First-principles data

With r2SCAN+rVV10, we obtain for BiPTe3 (R3m) a CBM effective mass of 0.14 mₑ.